When Cd3Se2Te in P3m1 is calculated with HSEsol, the calculated band gap is 0.82 eV.
We ran r2SCAN+D3(BJ) on C5FeO5 in C2/c (+1% biaxial strain in the (001) plane) and found that its energy relative to the unstrained cell is 0.152 meV/atom and its mean in-plane stress, positive in tension is 0.149 GPa.
When the V-Cu compound V4Cu in Fmmm (at 12 GPa) is calculated with r2SCAN, the bulk modulus is 234 GPa.
We ran r2SCAN0 on ZnHg2S3 in Cc and found that its calculated band gap is 1.98 eV.